Calculated properties

At the r2SCAN meta-GGA level, strontium dicarbide in I4/mmm (lattice parameters set to CaC₂ values) shows an average nearest-neighbour interatomic distance of 1.689 Å and an avg. NN distance at the Sr site (10 neighbors) of 2.763 Å.
At the DFT (PBEsol) level, zinc blende ZnTe (biaxially strained by +1.6% in the (001) plane, cell otherwise fixed) shows an average nearest-neighbour interatomic distance of 2.654 Å, a distance from tellurium to the closest atom in its first coordination shell of 2.654 Å and a d_max from Te to its first coordination shell of 2.654 Å.
At the DFT (PBEsol) level, TaTiCN in P4/mmm (lattice parameters set to HfTaCN values) shows an average nearest-neighbour interatomic distance of 2.229 Å and an avg. NN distance at the Ti site (6 neighbors) of 2.235 Å.
According to DFT (PBEsol), PdHf₂ in I4/mmm (lattice parameters set to Hf₂Au values) has an average nearest-neighbour interatomic distance of 2.915 Å and an avg. NN distance at the Pd site (12 neighbors) of 3.013 Å.
At the DFT (PBEsol) level, GaYN₂ in P3m1 (lattice parameters set to YAlN₂ values) shows an average nearest-neighbour interatomic distance of 2.000 Å and an avg. NN distance at the Ga site (4 neighbors) of 2.021 Å.
According to DFT (PBEsol), AgMo in P4/nmm (lattice parameters set to ZrAg values) has an average nearest-neighbour interatomic distance of 2.808 Å and an avg. NN distance at the Mo site (14 neighbors) of 3.092 Å.
At the r2SCAN meta-GGA level, Si₂CSn in Fmm2 (+2% [001] uniaxial strain, lateral dimensions fixed) shows an average nearest-neighbour interatomic distance of 2.005 Å, a distance from carbon to the closest atom in its first coordination shell of 1.926 Å and a d_max from C to its first coordination shell of 1.926 Å.
At the DFT (PBEsol) level, ordered Cd₀.₂₅Zn₀.₇₅O in P-43m (lattice parameters set to MgZn₃O₄ values) shows an average nearest-neighbour interatomic distance of 1.952 Å and an avg. NN distance at the Cd site (4 neighbors) of 2.116 Å.